When a neutral Pd interstitial in LaYPd5Ga2 [P4/mmm] (36-atom cell) is calculated with r2SCAN+rVV10+SOC, the density of states within about 0.4 eV of the Fermi energy is 0.443 states/eV per atom. We ran BEEF-vdW on SrMg2Pd [Cmcm] and found that its density of states within about 0.4 eV of the Fermi energy is 0.551 states/eV per atom. We ran r2SCAN+SOC on a neutral vacancy on the titanium sublattice (13-fold site) in Ti₆VSb₂ [P6̄2m] (supercell size: 27 atoms) and found that its density of states within about 0.4 eV of the Fermi energy is 0.985 states/eV per atom. We ran DFT (PBEsol) on Ta₃Ni [Pm3̄n] and found that its density of states within about 0.4 eV of the Fermi energy is 0.993 states/eV per atom. We ran HSE06+D3(BJ) on Hf2TaS3Se3 [P3m1] and found that its density of states within about 0.4 eV of the Fermi energy is 0.214 states/eV per atom. We ran r2SCAN+SOC on B substituting for C (site 1 of 3) in SnSi5C3Ge3 [Pmm2] (1 in 12) and found that its density of states within about 0.4 eV of the Fermi energy is 0.096 states/eV per atom. We ran r2SCAN+SOC on substitutional lutetium on the palladium site in δ-Pd₂Al₃ [P3̄m1] (sublattice concentration 1/12) and found that its density of states within about 0.4 eV of the Fermi energy is 0.225 states/eV per atom. When Ag [Fm-3m] is calculated with DFT (PBEsol) (remark: doubtful), the density of states within about 0.4 eV of the Fermi energy is 0.325 states/eV per atom. When a neutral vacancy on the iron sublattice in LaFe₂Ga₉ [P6/mmm] (supercell size: 24 atoms) is calculated with TASK, the density of states within about 0.4 eV of the Fermi energy is 0.340 states/eV per atom. We ran DFT (PBEsol) on CoNiSi [Pnma] and found that its density of states within about 0.4 eV of the Fermi energy is 0.786 states/eV per atom. We ran r2SCAN+SOC on Sc4Sb2PS [P2/m] and found that its density of states within about 0.4 eV of the Fermi energy is 0.340 states/eV per atom. We ran r2SCAN meta-GGA on a neutral Ag vacancy in HfAuAg [P4/nmm] (24-atom cell) and found that its density of states within about 0.4 eV of the Fermi energy is 0.405 states/eV per atom. We ran DFT (PBEsol) on AgCu₂AsSe₄ [Fmm2] and found that its density of states within about 0.4 eV of the Fermi energy is 0.319 states/eV per atom. When a neutral vacancy on the tin sublattice in AgSn₂ [I4/mmm] (supercell size: 27 atoms) is calculated with DFT-LDA, the density of states within about 0.4 eV of the Fermi energy is 0.410 states/eV per atom. We ran HSEsol on substitutional phosphorus on the silicon site (site 2 of 5) in Ge₆Si₅C [Pm] (sublattice concentration 1/10) and found that its density of states within about 0.4 eV of the Fermi energy is 0.125 states/eV per atom. When Hf₂Zr₂Co₂In₅ [P2/m] is calculated with rev-vdW-DF2, the density of states within about 0.4 eV of the Fermi energy is 0.552 states/eV per atom. We ran HISS on Zr₂TiSn [P4/mmm] and found that its density of states within about 0.4 eV of the Fermi energy is 0.818 states/eV per atom. When Ba2OsRhO6 [R-3] is calculated with OFR2, the density of states within about 0.4 eV of the Fermi energy is 0.337 states/eV per atom, the spin polarization around the Fermi energy is 36.78 % and the highest spin magnetic moment among all atomic sites is 1.645 Bohr magnetons. When a neutral vacancy on the selenium sublattice (next to 6 In) in In₅GaTe₄Se₂ [P3m1] (supercell size: 36 atoms) is calculated with r2SCAN meta-GGA, the density of states within about 0.4 eV of the Fermi energy is 0.313 states/eV per atom. We ran TM on Zr₂Si (dizirconium silicide) [I4/mcm] and found that its density of states within about 0.4 eV of the Fermi energy is 0.596 states/eV per atom. We ran r2SCAN+rVV10 on substitutional germanium on the aluminum site (site 1 of 3) in TaRh₄Al₅ [P4/mmm] (sublattice concentration 1/20) and found that its density of states within about 0.4 eV of the Fermi energy is 0.341 states/eV per atom. When substitutional zirconium on the hafnium site in HfTi₅C₃ [C2/m] (sublattice concentration 1/4) is calculated with HSE06 hybrid DFT, the density of states within about 0.4 eV of the Fermi energy is 0.433 states/eV per atom. When SrYPb₆ [Fm3̄m] is calculated with optB88-vdW (remark: doubtful), the density of states within about 0.4 eV of the Fermi energy is 0.432 states/eV per atom. When substitutional gallium on the niobium site in D022 NbPd₃ (sublattice concentration 1/9) is calculated with r2SCAN meta-GGA, the density of states within about 0.4 eV of the Fermi energy is 0.461 states/eV per atom.